Simulation summary

* Al1 Cu1 Pt2 (space group P4/mmm), relaxed using the r2SCAN functional: r2SCAN with spin–orbit coupling + Boltzmann transport with a constant relaxation time (remark: the same calculation in r2SCAN missed its lab check on Hall coefficients for a constant mean free path) low-field Hall coefficient R$_0$ for H ∥ a at T = 295 K 4.12 ×10⁻¹⁰ m³/C, low-field ordinary Hall coeff. (295 K, B ∥ c, n-type negative) 9.69 ×10⁻¹⁰ m³/C, orientationally averaged weak-field ordinary Hall coefficient at 295 K 5.97 ×10⁻¹⁰ m³/C
* gaseous Si3Cl8, name: octachlorotrisilane: PBE0-D3(BJ)//ωB97X-D3(BJ) (remark: not checked against measurements) vertical electron affinity (VEA) 0.60 eV, anion vertical electron detachment energy (VEDE) 2.83 eV
* gaseous AlMe3(PH3), name: trimethyl(phosphine)aluminium: ωB97M-V//ωB97X-D3(BJ) (remark: the ion is at best metastable) H-centred 1s character of the orbital holding the additional electron in the structurally relaxed anion 39 %, P-centred 3p character of the orbital holding the additional electron in the structurally relaxed anion 26 %, Al-centred 3p character of the orbital holding the additional electron in the structurally relaxed anion 10 %, C-centred 2p character of the orbital holding the additional electron in the structurally relaxed anion 4 %, proportion of the added electron's orbital lying outside the occupied shells of the free atoms at the optimized anion geometry 14 %, rms radius of the anion orbital holding the extra electron after geometry relaxation 2.4 Å
* gaseous GaCl2(AsH3), name: (arsine)dichlorogallium: CCSD(T)//ωB97X-D3(BJ) (remark: not checked against measurements) vertical ionization potential 7.99 eV, adiabatic IP 6.70 eV, vertical electron affinity (VEA) 1.83 eV, EA (adiabatic) 2.90 eV, anion vertical electron detachment energy (VEDE) 3.78 eV
* amorphous gallium zinc oxide with an atomic Ga:Zn ratio of 5:1, Ga atom (bonded to 4 O at 1.81 to 1.88 Å), sample 1, generated by quenching, no defect introduced: r2SCAN with semicore states (remark: such values missed their lab check; a learned potential made the glass) quadrupole interaction constant C_Q of the ⁷¹Ga nucleus -11.3 MHz
* amorphous gallium zinc oxide with an atomic Ga:Zn ratio of 1:2, Zn atom (bonded to 4 O; 3.59 Å from the defect) at an O vacancy holding one H (charge -1; as H on metal; the missing O was bonded to 2 Ga and 1 Zn; nearest metals Zn at 1.6 Å, Ga at 1.8 Å, Zn at 3.0 Å, Ga at 3.2 Å and Zn at 3.3 Å): LAK on r2SCAN geometries (remark: such values missed their lab check; a learned potential made the glass; metals trap two of the electrons, and in HSE06 such forms are almost never as stable as charge +1; the sign means little, as η is near 1) C_Q (e²qQ/h) of ⁶⁷Zn 19.0 MHz
* gaseous tin tetrabromide (SnBr4), Br atom (bonded to Sn; one of 4 alike), single molecule in vacuum: PBEsol ΔSCF on r2SCAN+rVV10 geometries Br 3d5/2 ionization potential (IP, relative to vacuum, aligned to one experimental line) 76.24 eV, Br 3d5/2 XPS chemical shift referenced to the Br atom bonded to H in the free HBr molecule -1.12 eV
* aq. reaction producing CH$_3$COOH + SiH$_2$F(OH) from CH$_3$C(O)OOH + SiH$_3$F, purely implicit solvation in pure water, undissociated molecules at 1 M: LC-ωPBE-D3(BJ)/SMD//B3LYP-D4 (remark: checked against only a few measurements) G(products) − G(reactants) at 25 °C -447.7 kJ/mol
* amorphous InGaZnO4 of low density (5.53 g/cm³), Zn atom (bonded to 4 O; 2.74 Å from the defect) at interstitial H (charge -1; as a hydroxyl; nearest metals Ga at 2.3 Å, Zn at 2.4 Å, Zn at 2.7 Å, Ga at 2.8 Å and In at 2.9 Å): r²SCAN (remark: not checked against measurements; a learned potential made the glass; metals trap two of the electrons, and in HSE06 such forms are almost never as stable as charge +1; without the cell's charged background, about 0.2 eV higher per unit of positive charge; with the core hole its sign may differ) Zn 1s binding energy shift without final-state effects, relative to the Zn average in the defect-free film 0.12 eV, initial-state chemical shift of the Zn 1s XPS binding energy from the same atom's defect-free value 0.18 eV
* monoclinic HfO$_2$, vacancy on the O sublattice, O site, CN = 4 (Hf), d$_{avg}$ = 2.20 Å, M = 1 μB (q = +1), 0 μB (q = 0), metastable at q = +1: HISS (remark: the host also self-traps holes; such values missed their lab check) vertical emission energy for radiative capture of a hole by the defect in charge state 0 3.25 eV, vertical absorption energy for exciting a valence band electron to the defect at charge +1 5.38 eV
* SiH$_2$N(CH$_3$)$_2$(ads) → SiHN(CH$_3$)$_2$(ads) + H(ads) on Si-terminated Mo$_5$Si$_3$(110): harmonic transition-state theory on RPBE//rev-vdW-DF2 (remark: the barrier may be too low, as DFT didn't follow the whole path) log10(k$_f$/s⁻¹) at 200 °C 6.2, log10(k$_f$/s⁻¹) at 300 °C 7.4, log10(k$_f$/s⁻¹) at 400 °C 8.3, lg(k$_{rev}$/s⁻¹) at 300 °C, site-normalised, unit coverages 5.9
* freestanding anatase (I41/amd) TiO$_2$ (112) slab with 6 cation layers, no adsorbates: r2SCAN+rVV10 (remark: not checked against measurements; these methods wrongly put other TiO2 phases below rutile) total energy referenced to the bulk rutile structure (space group P42/mnm) 353.7 meV per cation, relative energy of the corresponding bulk phase (bulk rutile, P42/mnm, taken as zero) -4.3 meV per cation
* gas-phase reaction In(OtBu)3 + H2O → In(OH)(OtBu)2 + tBuOH: transition-state theory on PBE0-D3(BJ) (remark: not checked against measurements; the saddle lies below the separated products; the reactants first form a complex; the barrier from the reactants' complex may be much higher) log10 k$_{eff}$ (s⁻¹) per molecule at 100 Pa co-reactant pressure and 400 °C 6.6
* alpha-quartz SiO$_2$ (space group P3$_2$21), Au interstitial, N↑ − N↓ equivalent to 1 μB at q = 0 and 0 μB at q = -1, higher-lying local minimum at q = -1: DD-r2SCAN (remark: one charge is never the lowest (negative U); such values missed their lab check) vertical emission energy for radiative electron capture at charge state 0 2.34 eV, vertical optical ionization energy, electron to the conduction band, initial charge state -1 5.18 eV, vertical emission energy for radiative capture of a hole by the defect in charge state -1 5.40 eV, vertical absorption energy for exciting a valence band electron to the defect at charge 0 8.24 eV
* Mo(110), with half a layer of O in threefold hollows (2×1), C atom (in C8H8O2Ru; bonded to O and Ru, and to 3 Mo of the surface) of reacted tricarbonyl(1,3-cyclohexadiene)ruthenium (split into C8H8O2Ru (on Mo and O) and CO (on Mo)), coverage 0.89 per nm²: RPBE ΔSCF on r2SCAN+rVV10 geometries (remark: not checked against measurements; other products may be lower) core-level C 1s binding-energy shift (relative to C bonded to O and Ru in gaseous Ru(chd)(CO)3, after adding the adsorbate-free surface's work function) -2.62 eV
* slab model of the orthorhombic Pca21 ZrO$_2$ (101) surface (free-standing, 8 cation layers), polar axis: c, substitution: O → NH, number per face per cell: 3, cell area: 37 Å², face labels: by as-cut polarization: PBEsol on r2SCAN+rVV10 geometries (remark: not checked against measurements) parent-crystal ΔE vs. bulk monoclinic (P21/c) 52.3 meV per cation